Computed values

- MgAl2Se4 (I-42m), -1.5% biaxial strain in the (001) plane: r²SCAN strain normal to the (001) plane 1.407 %